According to DFT-r2SCAN, D022 TaAl3 (-3.6% biaxial strain parallel to (110)) has a lowest optical phonon frequency at Γ (imaginary shown as negative) of 181.9 cm^-1.
At the HSE06@PBE level, HgCdS2 (No. 160) (at the lattice parameters of HgZnS2) shows a calculated E_g of 1.31 eV.